First-principles data

isolated slab with 2 metal-atom layers built from bulk ferroelectric Pca21 Hf₀.₅Zr₀.₅O₂ in the (010) orientation, polar axis along c, alternating Hf and Zr planes, 2 H₂O adsorbed per 27 Å² surface cell on each side
functional: PBEsol on r2SCAN+rVV10 geometries
remark: not checked against measurements; sensitive to the arrangement of H
magnitude of the vacuum potential step across the slab: 0.00 eV

free-standing (101) slab of tetragonal (P42/nmc) HfO₂ with 5 cation layers, indexed with a = 3.6 Å, b = 3.6 Å, c = 5.2 Å, coverage of 6 H₂O per 45 Å² on each surface
functional: LDA on r2SCAN+rVV10 geometries
remark: not checked against measurements; some molecules are loosely bound and turn easily; sensitive to the arrangement of H
magnitude of the vacuum potential step across the slab: 0.01 eV

free-standing (101) slab of tetragonal (P42/nmc) ZrO₂ with 5 cation layers, indexed with a = 3.6 Å, b = 3.6 Å, c = 5.2 Å, coverage of 3 NH₃ per 45 Å² on each surface
functional: r2SCAN+rVV10
remark: not checked against measurements; it may have no barrier to the lower form; sensitive to the arrangement of H; only metastable
magnitude of the vacuum potential step across the slab: 0.00 eV
ionisation energy minus that of the adsorbate-free film (taken from the bulk valence band edge, mean of both sides): -2.03 eV

freestanding (001)-oriented rutile TiO₂ (P42/mnm) film 10 cation layers thick, 2×2 lateral supercell (A = 84 Å²), top and bottom surfaces each carrying 4 NH₃
functional: r2SCAN+rVV10
remark: not checked against measurements; sensitive to the arrangement of H
magnitude of the vacuum potential step across the slab: 0.01 eV
ionisation energy minus that of the adsorbate-free film (taken from the bulk valence band edge, mean of both sides): -1.98 eV